{"compound": "epsilon-InSe", "space_group": "P-6m2", "system": "sheet, 1 layer", "method": "CHGNet 0.3.0+D3(BJ) (machine-learned potential)", "cleavage energy [J/m²]": 0.4}
{"compound": "AgAu₄", "space_group": "C2/m", "system": "(1 1 0) face, 6.9 Å film", "method": "r²SCAN", "average nearest-neighbor distance [angstrom]": 2.775, "distance between the top and bottom atomic planes of the slab [angstrom]": 5.892, "separation of the closest pair of atoms [angstrom]": 2.734}
{"compound": "MoNb₁₁", "space_group": "Cmmm", "system": "(0 1 0) face, 6.9 Å film", "method": "HSE03", "electron work function [eV]": 4.7}
{"compound": "Mn3Rh2Se8", "space_group": "C2/m", "system": "Ir substituting for Rh, 1 in 4", "method": "PBEsol", "remark": "not the ground state", "substitution energy E_sub [eV]": 0.6}
{"compound": "CeAgGe", "system": "(11-20) film, about 9 Å thick, with Nd for the outermost Ce", "method": "PBEsol", "average nearest-neighbor distance [angstrom]": 2.733, "distance between the outermost atomic planes [angstrom]": 6.897, "substituent–host NN distance in the slab [angstrom]": 3.038}
{"compound": "ditantalum silicide", "space_group": "Pnma", "system": "(1 0 0) face, 10.1 Å film", "method": "LDA", "electron work function [eV]": 4.0}
{"compound": "Si₆CGe₅", "space_group": "Pm", "method": "PBEsol", "density of states within about 0.4 eV of the Fermi energy [states/eV per atom]": 0.099}
{"compound": "ordered AlAs₀.₈₇₅Sb₀.₁₂₅", "space_group": "Cm", "system": "Va(As) (q = 0) (site 1 of 7), 48-atom cell", "method": "PBEsol", "computed widest DOS gap near the Fermi level EF [eV]": 0.251, "computed energy separation between the highest filled and lowest empty states [eV]": 0.000}
{"compound": "TiCuTlTe₃", "space_group": "P2₁/m", "system": "(0 1 0) face, 5.8 Å film", "method": "r²SCAN", "average nearest-neighbor distance [angstrom]": 2.702, "distance between the top and bottom atomic planes of the slab [angstrom]": 4.850, "separation of the closest pair of atoms [angstrom]": 2.473}
{"compound": "Ni₅Ta", "space_group": "C2/m", "method": "EAM (force field)", "softest optical mode frequency at q = 0 (negative if unstable) [1/cm]": 138.8}
{"compound": "Y6Rh5Ga", "space_group": "Immm", "system": "(001) surface, 14.5 Å film", "method": "vdW-DF-C09", "electron work function [eV]": 2.9}
{"compound": "AlSiCN", "space_group": "P3m1", "method": "PBEsol", "computed band gap [eV]": 3.3}
{"compound": "Ba₈Sb₅Te", "space_group": "I4̄", "system": "Va(Ba) (q = 0) (site 1 of 2), 28-atom cell", "method": "r²SCAN", "density of states within about 0.4 eV of the Fermi energy [states/eV per atom]": 0.849}
{"compound": "RhSr₆Sb₂", "system": "slab model of the (101̄0) surface, about 8 Å thick (on the ordered crystal's own axes)", "method": "PBEsol+D3(BJ)-ATM", "electron work function [eV]": 2.7}
{"compound": "Sn₂TlAl₃La₃", "space_group": "Cm", "method": "r²SCAN", "average distance between Tl and its 6 nearest neighbours [angstrom]": 3.024, "average distance between Al and its 6 nearest neighbours [angstrom]": 2.976}
{"compound": "ZnSrHg₂O₄", "space_group": "P2/m", "method": "PBE0", "remark": "doubtful: it includes the strain energy of another functional's geometry", "mixing energy relative to HgZnO₂ and HgSrO₂ in the R3̄m structure [meV atom⁻¹]": 74.86}